DFT (r2SCAN) gives Zr10C9 in C2/c a shear modulus of 158 GPa and a Young's modulus of 377 GPa.

DFT (r2SCAN) gives the (10-1) surface of Ba8 Bi8 In8 O48 Rh1 Sr7 in No. 1 a surface energy of 0.93 J/m².

DFT (r2SCAN) predicts that γ-tantalum oxynitride has an energy of formation of -2.14 eV per atom.

the study of a defect in HSE06 (on r2SCAN+rVV10's structures) predicts that interstitial H in Li4ZrO4 in Cmcm has a defect's acceptor level by HSE06, above the valence-band top of 3.94 eV, a defect's deepest level by HSE06, from the nearer band edge of 2.21 eV and an interstitial hydrogen's donor level below the conduction-band bottom, by HSE06 of 2.21 eV.